Cl/NiSi(010) (coverage 7.1 atoms nm⁻², clean starting surface, Pnma cell with b shortest), removal of one surface atom as Ni(g), 1.13 nm² cell by rev-vdW-DF2//r2SCAN+rVV10 (remark: not checked against measurements; a rebuilt layer, which a real surface needn't reach; an upper bound; the starting surface has a lower form) -> ΔE_removal at the most favorable site found, with any ligands drawn from the surface 5.60 eV
amorphous indium gallium zinc oxide with an atomic ratio of In:Ga:Zn = 3:1:2, H atom (neighbours Zn at 1.69 Å (which has 3 O), Zn at 1.96 Å (4 O); nearest O at 2.34 and 2.52 Å) with the most spin in its sphere at an O vacancy holding two H (charge +1; as two H on metals; the missing O was bonded to 2 In, 1 Ga and 1 Zn; nearest metals In at 2.1 Å, In at 2.1 Å, Ga at 2.3 Å, Zn at 2.8 Å and Ga at 3.3 Å) by LAK on r2SCAN geometries (remark: a learned potential made the glass; this form is never the stable one in HSE06) -> A_iso(¹H) 809 MHz, ¹H hyperfine coupling tensor principal component (smallest in magnitude) 807 MHz, intermediate-magnitude principal value of the ¹H hyperfine tensor 809 MHz, largest-magnitude principal value of the ¹H hyperfine tensor 811 MHz
SnH(OH)2⁻ formation by electron attachment to gas-phase SnH2(OH)2 with loss of a neutral hydrogen atom by CCSD(T)//ωB97X-D3(BJ) (remark: not checked against measurements) -> thermodynamic threshold (T = 0 K) 0.70 eV
the aqueous cleavage of the Ge-Si bond of Ge(SiH3)2(OH)-SiH3 (a cluster model of SiGe) by HF2⁻, 3 further explicit waters, etchant at 1 mol/L, direct path with no adduct by LC-ωPBE-D3(BJ)/SMD//B3LYP-D4 (remark: this method missed its lab check; the change with temperature is unreliable; a structure keeps a stray imaginary mode; ωB97M-V's barriers for Ge and SiGe are far above those from measured etch rates) -> log10 of the Eyring rate constant per bond (s⁻¹) at 80 °C and 1 M etchant -12.8
a-SiO2 surface with an areal OH density of 4.1 × 10¹⁴ cm⁻², reaction O-H* + SiH3Me → O-SiH2Me* + H2 (first ligand exchange), 1.45 nm² cell by transition-state theory on HSE06-D3(BJ)//r2SCAN+rVV10 with a CCSD(T) cluster correction (remark: r2SCAN+rVV10 missed its lab check on barriers; one patch of a glass that a learned potential made) -> decadic logarithm of the rate of passage over the barrier (s⁻¹ per empty site) starting from gas at 1 Torr and 100 °C -15.2, decadic logarithm of the rate of passage over the barrier (s⁻¹ per empty site) starting from gas at 1 Torr and 200 °C -11.8, decadic logarithm of the rate of passage over the barrier (s⁻¹ per empty site) starting from gas at 1 Torr and 300 °C -9.5, decadic logarithm of the rate of passage over the barrier (s⁻¹ per empty site) starting from gas at 1 Torr and 400 °C -7.9, decadic logarithm of the unimolecular rate constant (s⁻¹) for reaction of the adsorbed complex at 100 °C -12.0, decadic logarithm of the unimolecular rate constant (s⁻¹) for reaction of the adsorbed complex at 200 °C -7.1
Cu_2 supported on hydroxylated α-Al2O3 (0001) with 15.3 bridging OH/nm², lowest form found, unreacted with the surface by rev-vdW-DF2 (remark: the same calculation in r2SCAN+rVV10 missed its lab check; may include a change of the surface itself; a cluster changed between flat and heaped in this method) -> average adatom–adatom binding energy per atom of the cluster, isolated-adatom reference (positive = attractive) 0.93 eV, single-atom removal energy, referenced to an isolated adatom on the surface 1.87 eV, energy per atom relative to the bulk metal 1.82 eV, binding energy per atom relative to free atoms (positive = bound) 1.78 eV
4H-SiC [P6_3mc, no. 186], substitutional Cl on the C site neighboring H at an interstitial site, 4H polytype, charge -1, spin 1/2, on the hexagonal site of C, about C1 symmetry, nucleus: Si with 3 C at 1.83 to 1.84 Å, 1 Cl at 2.47 Å and 2 Si at 2.64 Å, with the most spin by HSE06 hybrid DFT -> spin density integrated over the atom's Voronoi cell 0.310 electrons, site-projected net spin of s character (PAW sphere) 0.013 electrons, p-projected spin magnetization within the atom's PAW sphere 0.126 electrons, d-orbital spin population in the atom's PAW sphere 0.016 electrons
gas-phase dissociation In(iPr)3 → In(iPr)2 + iPr by PBE0-D3(BJ)//ωB97X-D3(BJ) (remark: not checked against measurements) -> D_0 2.04 eV
gaseous Si(NMe2)2(OH), name: bis(dimethylamido)(hydroxo)silicon by ωB97M-V//ωB97X-D3(BJ) -> silicon 3p content of the orbital vacated by vertical electron removal 36 %, silicon 3s content of the orbital vacated by vertical electron removal 20 %, nitrogen 2p content of the orbital vacated by vertical electron removal 19 %, oxygen 2p content of the orbital vacated by vertical electron removal 8 %, hydrogen 1s content of the orbital vacated by vertical electron removal 4 %, carbon 2p content of the orbital vacated by vertical electron removal 4 %
single Au atom on freestanding 1H-WSe2 monolayer with one Se vacancy in the top Se layer by RPBE on r2SCAN+rVV10 geometries (remark: not checked against measurements) -> E_a for penetration of the sheet from above, from the landing site 5.35 eV, permeation barrier through the sheet from the lower side, relative to the adsorption site where the atom lands 3.84 eV
CuAu-I ordered InGaAs2 [P-4m2], Ga on As's site, an ordered alloy, in its lowest form at each charge by DD-r2SCAN (remark: not checked against measurements) -> E(−/0) - E_VBM 0.50 eV, pressure coefficient of the (0/-1) charge transition level with respect to the valence band edge 12 meV/GPa, pressure dependence of the (0/-1) level depth below E_C, d(E_C − E_T)/dP 87 meV/GPa
F adsorbed on Al(111), 2.0 F atoms/nm², most stable site by rev-vdW-DF2 (remark: has an imaginary mode, so a lower structure may lie near) -> perpendicular height of fluorine measured from the outermost atoms of the clean surface 2.37 Å, distance from the fluorine atom to its nearest aluminum neighbor 1.70 Å, q_Bader(F) -0.87 e
orthorhombic Si2N2O [Cmc2_1, no. 36], N vacancy, charge +2, spin 1/2, about C1 symmetry, nucleus: Si with 1 O at 1.59 Å and 2 N at 1.68 to 1.69 Å, 3.09 Å from the atom with the most spin by DD-PBE0 on HSE06 geometries (remark: this charge is never the stable one; the isotropic part lacks core polarization) -> ²⁹Si isotropic hyperfine coupling constant -135 MHz, ²⁹Si anisotropic HFCC A_aniso (A∥ = A_iso + 2A_aniso) -19.7 MHz
gas-phase ion-pair formation e⁻ + RhCp(C2Me2) → RhCp⁻ + MeC≡CMe⁺ + e⁻, C2Me2: 2-butyne by ωB97M-V//ωB97X-D3(BJ) (remark: not checked against measurements; the double hybrid and the other functionals disagree) -> thermodynamic threshold (T = 0 K) 11.01 eV
adsorbate-free Ir (111) facet, surface Ir atom (bonded to 9 Ir, and to Si of the adsorbate; 0.1 Å above the adsorbate-free surface's top heavy atom) beside reacted SiMe2Cl2 (split into C2H6ClSi (on Ir) and Cl (on Ir)), coverage 0.98 per nm² by r2SCAN+rVV10 (remark: other products may be lower) -> shortest Ir–Ir bond length 2.69 Å, maximum Ir–Ir bond length 2.76 Å, Ir(surface)-Si(adsorbate) bond distance 2.32 Å
hydrogen-terminated GaN(000-1) surface, reaction Ga(CH3)3(g) + H* → Ga(CH3)2* + CH4(g) (exchange with a surface group; the molecule's C atom bonds to the surface group's H atom, and the rest of the molecule stays on the surface) at a surface N atom, H on three top atoms in four, 1.05 nm² cell by ωB97M-V//r2SCAN+rVV10 (remark: not checked against measurements) -> adsorption energy before reaction, E(adsorbed) − E(separated) -1.83 eV, overall reaction energy, from separated reactants to separated products -0.98 eV, E_rxn with the gaseous product still adsorbed, relative to the separated reactants -1.18 eV, E_des of the gaseous product 0.19 eV
zinc-blende GaP [F-43m], H on P's site by HSE06 hybrid DFT -> E(0/2+) - E_VBM 0.79 eV, E_CBM - E(0/2+) 1.47 eV
reaction Ir(C2H4)(Cp)* → Ir(Cp)* + C2H4* on Al/Ir-terminated IrAl(110) by harmonic transition-state theory on r2SCAN+rVV10//rev-vdW-DF2 (remark: the same calculation in rev-vdW-DF2 missed its lab check on barriers) -> log10(k_1/s⁻¹), forward step, T = 200 °C -0.5, log10(k_1/s⁻¹), forward step, T = 300 °C 2.1, log10(k_1/s⁻¹), forward step, T = 400 °C 3.9, log10 of the reverse reaction rate per site in s⁻¹ at unit coverages and 300 °C -3.1
phosphosilicate glass (PSG) with P:Si = 1:8 (Si32P4O74 model), reaction P-O + HF → P-F + H-O of one molecule with one P-O bond, at one 1.59 Å bond picked for a low product, with the attacked P bonded to 4 O, and the leaving O to 2 P at an angle of 132° to the bond by r2SCAN+rVV10 (remark: the glass is a bond-switching model; other bonds change too; the highest of 2 saddles; the H passes by way of another atom; rough, as the saddle's unstable mode wasn't resolved; a higher saddle may lie on the way) -> change in zero-point energy from the isolated gas molecule and empty glass to the transition state 0.09 eV
bare (110) face of tungsten, reaction Si(nPr)(OMe)3 → Si(nPr)(OMe)2* + OMe* (Si(nPr)(OMe)3 = trimethoxy(propyl)silane), 1.13 nm² cell by r2SCAN+rVV10 (remark: this method missed its lab check on barriers; the adsorbed molecule has a nearly broken bond) -> energy barrier with respect to the adsorbed state 0.13 eV
SiClF3(a) → SiF3(a) + Cl(a) on the Si-terminated (110) face of Mo5Si3 by RPBE//rev-vdW-DF2 (remark: the reactant is unbound in this method, so this means little) -> transition-state energy relative to the adsorbed reactant 0.81 eV
single Ti atom on unsupported 1H-phase WSe2 monolayer with a W vacancy and three of the Se atoms bonded to it also missing, cut from the upper face, where it lands from above by r2SCAN+rVV10 -> q_Bader(Ti) 1.38 e, Hirshfeld atomic spin moment, Ti 0.00 μB, net spin magnetization 0 μB, minimum Ti–Se distance 2.48 Å, minimum Ti–W distance 2.79 Å
CH2C(O)CHCO* → CHC(O)CHCO* + H* on Co(0001) by optB88-vdW//rev-vdW-DF2 (remark: not checked against measurements) -> reaction energy for separately adsorbed reactants and products 0.36 eV
Pd cluster with 5 atoms on Ru(0001), unreacted with the surface by r2SCAN+rVV10 (remark: this method missed its lab check) -> energy of the heaped or upright form less the flat-lying form 1.45 eV